Formula	Symmetry	System	Method	Remark	Result
NiCuAl4 intermetallic	P-3m1	(10-10)-oriented surface, thickness t = 7.3 Å	MS0	-	density of states N(E) averaged over approximately EF ± 0.2 eV 0.412 states/eV per atom
hafnium silver germanide (HfAgGe2)	P4/nmm	(101)-oriented surface, thickness t = 3.6 Å	r2SCAN	-	density of states N(E) averaged over approximately EF ± 0.2 eV 0.598 states/eV per atom
Pt4CuGa intermetallic	C2/m	(100)-oriented surface, thickness t = 11.0 Å	HSE06	-	density of states N(E) averaged over approximately EF ± 0.2 eV 0.405 states/eV per atom
Ru2Ir3Co2	C2/m	(100) surface, 13.0 Å film	r2SCAN	-	density of states N(E) averaged over approximately EF ± 0.2 eV 1.072 states/eV per atom; spin polarisation of the electronic states near the Fermi level -16.60 %; maximum spin magnetic moment on a single atom 2.066 Bohr magnetons
Ti4TaRu	C2/m	(010) surface, 6.7 Å film	optB88-vdW	-	density of states N(E) averaged over approximately EF ± 0.2 eV 1.486 states/eV per atom
MgIn8 intermetallic	I4/mmm	(001)-oriented surface, thickness t = 9.8 Å	r2SCAN	doubtful	density of states N(E) averaged over approximately EF ± 0.2 eV 0.364 states/eV per atom
Ti6NO (10-10) surface	P-31c	thickness t = 8.9 Å	r2SCAN	-	density of states N(E) averaged over approximately EF ± 0.2 eV 0.724 states/eV per atom
Ta3Ru2Al intermetallic	P4/mmm	-	HSE06	-	density of states N(E) averaged over approximately EF ± 0.2 eV 0.420 states/eV per atom